Crystal	Symmetry	System	Functional	Remark	Result
the gas-phase dissociative electron attachment e⁻ + SnEt2Cl2 → SnEtCl2⁻ + C2H5	-	-	r²SCAN-D4//ωB97X-D3(BJ)	not checked against measurements	thermochemical reaction threshold ΔE(0 K) -0.57 eV
perovskite SrTiO3:Hf (3 Hf_Ti per 8 f.u.)	-	one SQS supercell relaxed to zero stress, P1 symmetry, apc ≤ bpc ≤ cpc, monodomain, fixed-strain response at T = 0 K	r²SCAN+rVV10 with PBEsol's Born charges and ε∞	this method missed its lab check; the cell is polar, so this may be a frozen ferroelectric's response; omits the quantum motion that keeps real SrTiO3 non-polar	directionally averaged static relative permittivity εr 68.8; static dielectric constant along a 75.4; static relative permittivity along the b axis 77.4; static dielectric constant along c 53.5
the gas-phase dissociative ionization e⁻ + GaMe(OSiMe3) → GaMe⁺ + OSiMe3 + 2 e⁻	-	-	r²SCAN-D4//ωB97X-D3(BJ)	not checked against measurements	thermochemical reaction threshold ΔE(0 K) 10.88 eV
pristine TiN (100) facet	-	surface Ti atom (bonded to 5 N, and to C of the adsorbate; 0.1 Å below the adsorbate-free surface's top heavy atom; one of 2 alike) beside intact adsorbed AlMe3, surface coverage 0.86 nm⁻²	RPBE ΔSCF on r²SCAN+rVV10 geometries	its lab check passed, but had no case like this; its calibration, in a metal, may not carry over	EB(Ti 2p3/2) (EF = 0, calibrated to one experimental line) 454.81 eV
AlI2* + CuCl* → AlClI2* + Cu* on θ-CuAl2(001) (Al termination)	-	-	harmonic transition-state theory on optB88-vdW//rev-vdW-DF2	the same calculation in rev-vdW-DF2 missed its lab check on barriers	log10(kf/s⁻¹) at 200 °C, per site at unit coverages 9.7; log10(kf/s⁻¹) at 300 °C, per site at unit coverages 10.3; log10(kf/s⁻¹) at 400 °C, per site at unit coverages 10.6
iPrOH adsorbed on amorphous InGaZnO4 with 6.9 OH per nm²	-	coverage 0.86 × 10¹⁴ cm⁻², molecular state	RPBE-D3//r²SCAN+rVV10	not checked against measurements; one small patch, and a learned potential made the glass; the surface is metastable, as it has a lower form	E_ads (negative for stable adsorption) -0.84 eV
beta-carborundum	-	complex formed by a carbon monovacancy and a silicon monovacancy, 3C polytype, charge 0, spin 1, about C3v symmetry, nucleus: Si with 4 C at 1.88 to 1.89 Å, 4.65 Å from the atom with the most spin, mean of 3 alike	DD-PBE0 on HSE06 geometries	-	spin density integrated over the atom's Voronoi cell 0.004 electrons
tantalum(IV) carbide	No. 225	vacancy-mediated copper diffusion, replacing tantalum, with a tantalum-site vacancy as its partner	PBEsol on r²SCAN geometries	not checked against measurements; activation energies built on it missed their lab check	barrier to long-range 3D migration 4.28 eV; highest transition-state energy among the impurity hops, referenced to the ground-state impurity–vacancy complex 0.27 eV
F on O's site in amorphous In-Ga-Zn oxide (In:Ga:Zn = 1:3:6)	-	at an O site originally bonded to Ga at 1.87 Å, Ga at 1.95 Å, Zn at 1.99 Å, Zn at 2.33 Å	HSE06 (relaxed in HSE06)	a learned potential made the glass; not checked against measurements; one site in one model	energy of the oxygen vacancy filling reaction with half a molecule of F2 (defect charge 0 unfilled and +1 filled, Fermi level at the conduction band minimum, negative if favoured) -4.23 eV; energy of the oxygen vacancy filling reaction with half a molecule of F2 (defect charge +2 unfilled and +1 filled, Fermi level at the conduction band minimum, negative if favoured) -4.32 eV
free pair of neutral strontium and indium atoms	-	lowest-lying state found, central collision (b = 0), energy in the centre-of-mass frame	scalar-relativistic LDA	not checked against measurements	turning-point distance for a collision energy of 1 eV 2.366 angstrom; turning-point distance for a collision energy of 3 eV 2.149 angstrom; turning-point distance for a collision energy of 10 eV 1.831 angstrom; turning-point distance for a collision energy of 30 eV 1.519 angstrom; turning-point distance for a collision energy of 100 eV 1.192 angstrom; turning-point distance for a collision energy of 300 eV 0.930 angstrom
zinc-blende boron monoarsenide	-	tungsten substituting for boron	r²SCAN with HSE06 band edges	spin-orbit coupling matters here, and is left out; less sure for a partly filled d or f shell; a charge may not be stable	(-2/-1) double acceptor level above the valence band 1.82 eV; (-2/-1) double acceptor level below the conduction band 0.01 eV
amorphous Ga-Zn mixed oxide with a molar Ga-to-Zn ratio of 1:5	-	O atom (bonded to 4 Zn; 2.76 Å from the defect) at an O vacancy (charge 0; the missing O was bonded to 4 Zn; nearest metals Zn at 1.4 Å, Zn at 1.9 Å, Zn at 1.9 Å, Ga at 3.3 Å and Zn at 3.5 Å)	HSE06 on r²SCAN geometries	such values missed their lab check; a learned potential made the glass	C_Q(¹⁷O) -2.71 MHz
SiH4 adsorbed on O-precovered Ru(0001) with 7.9 O atoms per nm²	-	periodic surface cell of 1.02 square nanometres	rev-vdW-DF2	it may split as it lands	sum of net atomic Bader charges over the adsorbate 0.20 e; work function change upon adsorption, ΔΦ -0.43 eV; highest harmonic wavenumber of the adsorbate 2185 cm⁻¹
β-Ga2O3:H (C2/m) with [H] = 3.2×10²¹ cm⁻³ (5.56% of the O sites)	-	periodic array of neutral dopants, site beside 3 Ga (1 of them tetrahedral), at the undoped r2SCAN lattice, site symmetry m	r2SCAN meta-GGA	not checked against measurements; another form is close in energy, and other methods may prefer it	lattice strain along a if the cell were freed 0.549 %; lattice strain along b if the cell were freed 0.222 %; lattice strain normal to a and b if the cell were freed 0.590 %; ratio of linear lattice strain to dopant concentration, ε/N 1.43 Å3; computed lattice-strain component of ΔEg upon doping -0.111 eV
Mg-doped polar orthorhombic Hf0.5Zr0.5O2 (Pca2₁) with Mg on 6.25% of cation sites and charge-compensating vacancies on 3.12% of O sites	-	stress-free, one SQS (Hf15Zr15Mg2O62), homogeneous switching, polar layers become spacers and spacers become polar	r²SCAN+rVV10	not checked against measurements	ferroelectric switching energy barrier 51.9 meV per formula unit; energy of the switched state relative to the initial state, with the dopant sites unchanged 38.3 meV per formula unit; ½ΔP on switching, c-axis component 45.1 μC/cm2
hydroxylated monoclinic ZrO2(-111), with 2.3 terminal OH, 2.3 bridging OH and 2.3 H2O per nm²	-	surface Zr atom (bonded to 6 O; 2.1 Å below the surface's top heavy atom; one of 3 alike)	r²SCAN on r²SCAN+rVV10 geometries	-	Bader charge on Zr in the ground state 2.65 e; QTAIM charge of Zr in the presence of the core hole, including the hole's charge 2.70 e
bare Mo(110) surface	-	reaction [C4H10O3P]* + Ru(tmm)(CO)3 → [C4H10O3P]Ru(tmm)(CO)2* + CO (Ru(tmm)(CO)3 = tricarbonyl(trimethylenemethane)ruthenium) at a full inhibitor layer of butylphosphonic acid (bound by BuPO3H2 → PC4H10O3* + ½ H2; 5.9 per nm²), 1.54 nm² periodic slab model	optB88-vdW//r²SCAN+rVV10	not checked against measurements; from a constrained structure, not a true saddle	ETS relative to the separated reactants 7.03 eV; activation energy from the adsorbed state 7.47 eV
SiH2I2* → SiHI2* + H* on Si-terminated HfSi(210) (b < c < a)	-	-	rev-vdW-DF2	it probably has a faster way to split	Si–H distance in the transition state, breaking bond 2.03 angstrom; magnitude of the imaginary vibrational wavenumber at the saddle point, slab kept rigid 571 cm⁻¹; net atomic Bader charges summed over the adsorbate in the transition state -0.98 e; zero-point energy correction to the forward activation energy -0.06 eV
the reaction C2H2* → CHC* + H* on Pt(111)	-	-	r²SCAN+rVV10//rev-vdW-DF2	the same calculation in rev-vdW-DF2 missed its lab check	activation energy (Ea) relative to the adsorbed reactant state 1.24 eV; TS energy vs. gas-phase reactant -1.83 eV
elementary step SiH3CH3* → SiH2CH3* + H* at the Ni/Si-terminated (111) surface of NiSi	-	-	rev-vdW-DF2	-	Si–H distance in the transition state, breaking bond 1.78 angstrom; magnitude of the imaginary vibrational wavenumber at the saddle point, slab kept rigid 32 cm⁻¹; net atomic Bader charges summed over the adsorbate in the transition state 0.03 e; zero-point energy correction to the forward activation energy -0.01 eV
a-Si3N4 with 4.3 NH2/nm² and 4.3 NH/nm²	-	pinacolborane adsorbed, 1.16 nm² periodic slab model	transition-state theory on rev-vdW-DF2//r²SCAN+rVV10	not checked against measurements; one patch of a glass that a learned potential made; the slab has a lower form	Ea(molecular desorption, 250 °C) in the Arrhenius rate law 0.74 eV; log10 k_des (k_des in s⁻¹) for desorption of the intact molecule at 150 °C 9.5; log10 k_des (k_des in s⁻¹) for desorption of the intact molecule at 250 °C 11.2; log10 k_des (k_des in s⁻¹) for desorption of the intact molecule at 350 °C 12.3; log10 k_des (k_des in s⁻¹) for desorption of the intact molecule at 450 °C 13.1
amorphous Al2O3 on β-Ga2O3(-201)	-	O atom (bonded to 3 Al at 1.78 to 1.84 Å; 4.6 Å from the defect's centre; 3.6 Å into the amorphous Al2O3 from the interface) at an O vacancy (charge +2; 5.4 Å into the amorphous Al2O3 from the interface) in a stack	HSE06 ΔSCF	atoms' shifts narrowly missed their lab check; one small model of the interface; the glass has partly ordered; includes a wider rearrangement of the stack; atoms move off their sites	ΔEB(O 1s) relative to the same atom in the defect-free system 1.40 eV
free pair of neutral carbon and scandium atoms	-	state: lowest found, ratio: interaction energy / unscreened nuclear repulsion energy	scalar-relativistic r²SCAN	not checked against measurements	screening function of the repulsive pair potential at 0.35 Å 0.160; screening function of the repulsive pair potential at 0.4 Å 0.132; screening function of the repulsive pair potential at 0.45 Å 0.110; screening function of the repulsive pair potential at 0.5 Å 0.0934; screening function of the repulsive pair potential at 0.6 Å 0.0650; screening function of the repulsive pair potential at 0.7 Å 0.0425
free pair of neutral scandium and strontium atoms	-	zero of energy at infinitely separated atoms, lowest electronic state obtained	scalar-relativistic LDA	not checked against measurements	interaction energy at a separation of 0.6 Å 809.7 eV; interaction energy at a separation of 0.7 Å 501.0 eV; interaction energy at a separation of 0.8 Å 317.3 eV; interaction energy at a separation of 0.9 Å 202.0 eV; interaction energy at a separation of 1 Å 131.6 eV; interaction energy at a separation of 1.1 Å 87.87 eV
the aqueous cleavage of the Si-Si bond of SiH(OH)2-SiH3 (a cluster model of silicon) by OH⁻	-	3 further explicit waters, etchant at 1 mol/L, associative path	PBE0-D3(BJ)/SMD//B3LYP-D4	this method missed its lab check	ΔG(separated reactants → product complex) at 25 °C -107.1 kJ/mol
amorphous SiOCN containing 11 atomic percent hydrogen (modeled as Si40O40N18C10H14)	-	reaction Si-N + HF → Si-F + H-N of one molecule with one Si-N bond, single representative site, d(Si–N) = 1.72 Å, attacked Si coordination: 2 O + 2 N, leaving N coordination: 3 Si, ∠Si–N–Si = 118° and 118° to the breaking bond	r²SCAN+rVV10	not checked against measurements; the glass is a bond-switching model	energy of the molecular precursor state relative to the gas-phase molecule plus the empty glass -0.34 eV
cleavage of the Sn–O bond by aqueous OH⁻ in the Sn(OH)3-OSn(OH)3 cluster model of SnO2	-	3 additional explicit water molecules, 1 M etchant, hydrolysis	LC-ωPBE-D3(BJ)/SMD//B3LYP-D4	this method missed its lab check; the change with temperature is unreliable; the metal has fewer neighbors than in many solids, so may react far more easily than its film; the metal may hold too few waters; ωB97M-V's barriers on metals are below measured ones; forms with a further bridge, which can be much lower, were left out	common logarithm of the transition-state theory (TST) rate per bond per second in 1 molar etchant at 80 °C 6.2
amorphous HfO2 with 6.7×10¹⁴ OH/cm²	-	reaction O-H* + Hf(NMe2)4 → O-Hf(NMe2)3* + HNMe2 (Hf(NMe2)4 = tetrakis(dimethylamido)hafnium) at a full inhibitor layer of chlorotrimethylsilane (bound by SiMe3Cl + H* → SiC3H9* + HCl; 2.5 per nm²), surface cell area 1.19 nm², p = 10 Pa	transition-state theory on HSE06-D3(BJ)//r²SCAN+rVV10	not checked against measurements; a surface atom is drawn up, over an unknown barrier; from a constrained structure, not a true saddle; one patch of a glass that a learned potential made; the true top may be higher; with estimated vibrations	base-10 logarithm of the per-site net rate in s⁻¹ at 150 °C, assuming no competing reactions -13.7; base-10 logarithm of the per-site net rate in s⁻¹ at 250 °C, assuming no competing reactions -12.1; base-10 logarithm of the per-site net rate in s⁻¹ at 350 °C, assuming no competing reactions -11.0
Ti on Si's site in a stack of amorphous SiO2 between Mo(110) electrodes with 1.8 more O per nm²	-	2.5 Å from the electrode's outer plane at interface 1, at a site bonded to 4 O, 8.9×10¹³ per cm²	HSE06 hybrid DFT	one site in one model; includes another atom's leaving its site	number of electrons donated to the metal gate by the defect, Bader partitioning -0.48; net atomic charge of Ti from Bader analysis 1.81 e
F/SiO2(0001) (α-quartz, F coverage 9.7 nm⁻²)	-	etch step (*O)SiF3 + CF2(g) → SiF3-CF2-*O (CF2 inserting into the Si-O back bond; once the site has reacted with 1 HF), lateral cell size: 1.44 nm²	transition-state theory on HSE06-D3(BJ)//r²SCAN+rVV10	r2SCAN+rVV10 missed its lab check on barriers	log₁₀ of the barrier-crossing rate (s⁻¹ per free site) from the gas phase at 25 °C and 1 Torr -19.3; log₁₀ of the barrier-crossing rate (s⁻¹ per free site) from the gas phase at 250 °C and 1 Torr -10.9; log₁₀ of the barrier-crossing rate (s⁻¹ per free site) from the gas phase at 600 °C and 1 Torr -6.3; log10 of the rate constant in s⁻¹ for reaction from the adsorbed state at 25 °C -11.8; log10 of the rate constant in s⁻¹ for reaction from the adsorbed state at 250 °C -2.5
adlayer of ZrCp on Si-terminated ZrSi2(021) (axes c < a < b)	-	periodic surface cell of 1.53 square nanometres	r²SCAN+rVV10//rev-vdW-DF2	not checked against measurements; at best metastable in rev-vdW-DF2; a forced packing, past saturation	mean formation energy per adsorbate at 6.6 per nm², against Zr(s), CH4(g) and H2(g) 5.57 eV
rhodium monosilicide	No. 62	boron at an interstitial site, p(B2H6) = p(H2) = 1 bar, assuming no compound formation	r2SCAN meta-GGA	not checked against measurements; beyond the dilute limit, so only a formal value	common logarithm of the equilibrium B-to-host atom ratio in solid solution at 800 °C -1.0